Calculated properties

## W (110), bare, reaction MoCl5 → MoCl5* (between the inhibitors) at a full inhibitor layer of pinacolborane (bound by HBpin → BC6H12O2* + ½ H2; 2.7 per nm²), 1.48 nm² periodic slab model
rev-vdW-DF2//r2SCAN+rVV10 results
remark: not checked against measurements; the inhibitors move aside, over an unknown barrier; the top may be a constrained point on the way into the layer
transition-state energy (relative to the separated reactants): -0.55 eV